Crystal  Symmetry  System  Theory  Remark  Result
HfO2 (polar orthorhombic Pca2₁) doped with La on 12.5% of the cation sublattice and charge-balanced by vacancies on 3.12% of O sites  -  (001) film, biaxial strain ε = -2%, one quasi-random cation arrangement in a Hf28La4O62 cell  HSE06 on r2SCAN+rVV10 geometries  not checked against measurements; the polar phase is strongly distorted  calculated band gap (counting any defect levels) 5.6 eV
amorphous Ga-Zn-O with Ga:Zn = 1:2  -  O atom (bonded to 1 Ga and 3 Zn; 3.27 Å from the defect) at an O vacancy holding one H (charge +1; as H on metal; the missing O was bonded to 4 Zn; nearest metals Zn at 1.8 Å, Zn at 2.0 Å, Zn at 2.5 Å, Zn at 3.0 Å and Ga at 3.0 Å)  LAK on r2SCAN geometries  such values missed their lab check; a learned potential made the glass  quadrupole coupling C_Q of ¹⁷O 2.82 MHz
amorphous multicomponent oxide with In, Ga and Zn cations in a mole ratio of 1:2:1  -  O atom (neighbours Ga at 1.85 Å (which has 3 O), Ga at 1.91 Å (4 O), Ga at 2.04 Å (5 O); 2.05 Å from the defect) at an O vacancy holding one H (charge 0; as H on metal; the missing O was bonded to 2 Ga and 1 Zn; nearest metals Ga at 1.6 Å, Zn at 2.1 Å, Ga at 2.3 Å, Ga at 3.1 Å and Zn at 3.1 Å)  LAK on r2SCAN geometries  a learned potential made the glass; this form is never the stable one in HSE06  net s spin on the atom (in its PAW sphere) 0.004 electrons; net p spin on the atom (in its PAW sphere) 0.045 electrons
TiSi2  Fddd  Fe migration by the interstitial mechanism, axes a < b < c  optB86b-vdW on r2SCAN geometries  not checked against measurements  migration barrier (in all three dimensions) 1.55 eV; solution energy at the highest saddle (against bulk Fe) 2.74 eV
Ti(N(CH3)2)Cl adsorbed on Al-terminated γ-TiAl(110)  -  -  rev-vdW-DF2  this method missed its lab check  formation energy (against Ti(s), CH4(g), NH3(g), HCl(g) and H2(g)) -1.39 eV
single-atom B adsorbate on the mixed Ni+Si termination of NiSi(111)  -  -  rev-vdW-DF2  -  shortest bond from adsorbate B to surface Si 2.02 Å; shortest bond from adsorbate B to surface Ni 2.09 Å
originally adsorbate-free Si(100) with buckled dimer rows in p(2×2) order, with 1.7 HF nm⁻² added by adsorption  -  removal of one surface atom as SiF(g), 1.18 nm² surface cell  RPBE//r2SCAN+rVV10  not checked against measurements; an upper bound  removal energy (at the easiest site found, with any ligands taken from the surface) 5.34 eV
gas-phase dissociative ionization e⁻ + NMe2Pr → (CH3)2NCH2CH2 + CH3⁺ + 2 e⁻  -  parent molecule: N,N-dimethylpropylamine  CCSD(T)//ωB97X-D3(BJ)  -  thermochemical threshold energy at 0 K 13.57 eV
amorphous In-Ga-Zn oxide (In:Ga:Zn = 1:3:2)  -  O atom (bonded to 1 Ga and 2 Zn; 3.33 Å from the defect) at an O vacancy (charge +2; the missing O was bonded to 3 Ga; nearest metals Ga at 1.7 Å, Ga at 1.9 Å, Zn at 3.1 Å, Zn at 3.3 Å and Ga at 3.4 Å)  HSE06 on r2SCAN geometries  such values missed their lab check; a learned potential made the glass; includes a lasting rearrangement of the glass  quadrupole coupling C_Q of ¹⁷O 4.50 MHz
the aqueous equilibrium [TeO2(OH)(H2O)]⁻ ⇌ [TeO2(OH)2]²⁻ + H⁺  -  -  ωB97M-V/SMD//B3LYP-D4 with 12 explicit outer waters  this method missed its lab check; the method's mean absolute error on like measurements is 1.6 log units  pKa at 25 °C 12.5; standard Gibbs energy of reaction at 25 °C 71.3 kJ/mol
amorphous Si3N4 terminated with 4.3 F atoms and 4.3 NH groups per nm²  -  etch step (*N)2SiF2 + FNO(g) → (*N)SiF3 + *N(NO) (FNO breaking the Si-N back bond; once the site has reacted with 1 HF), at the Si atom initially bonded to two F (1.58, 1.58 Å) and two N (1.72, 1.74 Å), 1.72 Å bond cleaved, 1.16 nm² surface cell  transition-state theory on r2SCAN+rVV10  this method missed its lab check on barriers; a lower path may exist; its edge-sharing tetrahedra may be unusually reactive; one patch of a glass that a learned potential made; one site of one small amorphous model; the surface is metastable, as it has a lower form  log10 of the rate of crossing the barrier in s⁻¹ (from the gas at 1 Torr, per free site, 25 °C) -3.3; log10 of the rate of crossing the barrier in s⁻¹ (from the gas at 1 Torr, per free site, 250 °C) -1.4; log10 of the rate of crossing the barrier in s⁻¹ (from the gas at 1 Torr, per free site, 600 °C) -0.1; log10 of the rate constant of crossing the barrier in s⁻¹ (from the adsorbed state, 25 °C) -0.3; log10 of the rate constant of crossing the barrier in s⁻¹ (from the adsorbed state, 250 °C) 4.7; log10 of the rate constant of crossing the barrier in s⁻¹ (from the adsorbed state, 600 °C) 7.3
surface reaction AlHCl_ads → AlH_ads + Cl_ads on single-crystal W(110)  -  -  rev-vdW-DF2  this method missed its lab check  activation barrier from the adsorbed reactant 0.46 eV